Computed values

At the PBE0-D3(BJ)/SMD//B3LYP-D4 level, the oxidation of the Si–Ge bond in SiH2(OH)-GeH3 (a cluster model of SiGe) by aqueous H2O2 in the presence of F⁻ (stepwise oxidation by 1 molar preassociated etchant with 3 added explicit waters) (remark: this method missed its lab check; the change with temperature is unreliable; ωB97M-V's barriers for Ge and SiGe are far above those from measured etch rates) shows a log₁₀(k_TST/s⁻¹) per bond (80 °C, [preassociated etchant] = 1 M) of 3.8.